Within PBE0-D3(BJ)//ωB97X-D3(BJ), the gas-phase ion-pair formation e⁻ + Ru(chd)(CO)2 → Ru(chd)(CO)⁻ + CO⁺ + e⁻ (chd: 1,3-cyclohexadiene) (remark: not checked against measurements) is found to have a thermodynamic energy threshold E_thr at 0 K of 15.17 eV.
Within CCSD(T)//ωB97X-D3(BJ), electron ionization of gaseous P(OH)2 with neutral loss of P(OH) to leave OH⁺ and 2 free electrons (remark: not checked against measurements) is found to have a thermodynamic energy threshold E_thr at 0 K of 16.95 eV.